Q: What does r2SCAN molecular dynamics give for the recoil ejection of O(CH3) from the surface of α-cristobalite SiO2(101) with 4.9 OCH3 per nm² (kick along the outward normal to the group O(CH3) as a whole, which has 1 O-Si bond to the surface and whose O lies 1.83 Å below the highest atom, 1.63 nm² cell at 0 K) (remark: not checked against measurements)?
A: The estimated kinetic energy of outward center-of-mass motion of escaped O(CH₃) for a recoil of 7.224 eV is 0.09 eV and the estimated kinetic energy of outward center-of-mass motion of escaped O(CH₃) for a recoil of 7.881 eV is 1.11 eV.